First-principles data

formula, symmetry, case, theory, remark, result
NbV4Mn5, P4/mmm, -, HSEsol, -, calculated band gap 0.00 eV
YCuSi (yttrium copper silicide), "Pmmm, No. 47", "antimony replacing silicon (Sb_Si), 1/8 substitution", r2SCAN+D3(BJ), -, density of states within about 0.4 eV of the Fermi energy 0.438 states/eV per atom
YInSe2 (yttrium indium selenide), "R3m, No. 160", "(11-20) surface, 4.0 Å thick film", HSE06, -, calculated band gap 2.80 eV
TaV5W4 intermetallic, "P4/mmm, No. 123", "(101) surface, 9.0 Å thick film", PBEsol, -, surface energy γ 3.47 J/m²
Nb5Mo4Al intermetallic, "P4/mmm, No. 123", "(110) surface, 4.6 Å thick film", HSE03, -, density of states within about 0.2 eV of the Fermi energy 0.945 states/eV per atom
CoNi2Al3 intermetallic, "P4/mmm, No. 123", "neutral vacant nickel site (Va_Ni) (site 1 of 3), simulation box of 48 atoms", r²SCAN, doubtful, cell spin magnetic moment 4.681 Bohr magnetons
La2PdCuGe2 (lanthanum palladium copper germanide), "P-6m2, No. 187", -, PET-OMat-S (machine-learned potential), -, incompressibility 76 GPa
NbW, Cmmm, "(010) surface, 9.1 Å film", WC, doubtful: it includes the strain energy of another functional's geometry, surface energy γ 2.89 J/m²
BaCu2GaSe4 (barium copper gallium selenide), "I-42m, No. 121", "neutral gallium on the copper site (Ga_Cu), supercell size: 32 atoms, reference: pure elements", SevenNet-l3i5 (machine-learned potential), -, defect formation enthalpy ΔH_f -0.90 eV
YHBrI, -, "neutral H vacancy in a sheet, 36-atom cell", r²SCAN, doubtful, valence band maximum below the vacuum level 4.23 eV
TiMnO4 (titanium manganese oxide), "I-4m2, No. 119", "(100) surface, 3.7 Å thick film", vdW-DF-C09, -, conduction band minimum below the vacuum level 5.51 eV
Nb2RuSi2 (niobium ruthenium silicide), "C2/m, No. 12", "neutral vacant silicon site (Va_Si), simulation box of 30 atoms", HSE06, -, calculated HOMO-LUMO energy gap ΔE_HL 0.000 eV
CaAl2SiO6, "Cc, No. 9", "cadmium replacing aluminum (Cd_Al) (4-fold site), 1/8 substitution", MACE-MPA-0 (machine-learned potential), -, substitutional energy 7.22 eV
Ca3Hf2SnN6 (calcium hafnium tin nitride), "C2/m, No. 12", -, vdW-DF, -, average electron effective mass 0.44 m0
Ti3InN (titanium indium nitride), "C2/m, No. 12", "(100) surface, 17.7 Å thick film", PET-OMAD-S (machine-learned potential), -, surface energy γ 1.60 J/m²
ordered Sn0.5Ge0.5, "P6_3/mmc, No. 194", "(0001) surface, 14.1 Å film with H-terminated surfaces", HSE06, -, conduction band minimum below the vacuum level 4.28 eV
Hg3ZrSe2Cl6, P21/c, "neutral Hg vacancy (site 2 of 2), 24-atom cell", r2SCAN+D3(BJ), -, cell spin magnetic moment 2 Bohr magnetons; highest spin moment of any atom 0.589 Bohr magnetons
2H-CrS2, "P6_3/mmc, No. 194", "bismuth replacing chromium (Bi_Cr), 1/8 substitution", rVV10, -, a 3.231 angstrom; unit-cell parameter c 11.98 angstrom; mean dopant-site bond length (CN = 6) 2.608 angstrom; relative change in mean atomic volume 7.378 %
Ta2CN, "P-6m2, No. 187", "neutral interstitial boron atom (B_i), simulation box of 32 atoms", v2-sregTM, -, density of states within about 0.4 eV of the Fermi energy 0.390 states/eV per atom
Pd2Ni intermetallic, "Immm, No. 71", "(010) surface, 9.2 Å thick film", PBEsol, -, magnetization M 0.49 μ_B/atom
UPd2Ge2 (uranium palladium germanide), "I4/mmm, No. 139", "(100) surface, 4.1 Å thick film", LDA, not the ground state; doubtful: it includes the strain energy of another functional's geometry, surface energy γ 1.62 J/m²
GdAl2Si2 (gadolinium aluminum silicide), "P-3m1, No. 164", "(11-20) surface, 4.2 Å thick film", r2SCAN+SOC, -, density of states within about 0.2 eV of the Fermi energy 0.392 states/eV per atom; highest spin moment of any atom 6.819 Bohr magnetons; largest magnitude of the atomic orbital moment μ_L 0.006 Bohr magnetons
Ir2NiO6 (iridium nickel oxide), "P4_2/mnm, No. 136", -, optB88-vdW, -, magnetization M 0.14 μ_B/atom
Sr2CN2F2, "P-3m1, No. 164", "(11-20) surface, 8.0 Å thick film", GAM, -, calculated band gap 2.69 eV